Calculated properties

Q: What does r²SCAN+D3(BJ) give for a neutral O interstitial defect in hafnium molybdenum nitride HfMo2N3 [P6322] (vs. pure elements, 36 atoms/cell)?
A: The formation energy E_f is 2.34 eV.

Q: What does r²SCAN+D3(BJ)-ATM give for a neutral H vacancy (site 3 of 3) in LiH3NI [P21] (24-atom cell, from the pure elements)?
A: The formation energy E_f is 2.55 eV.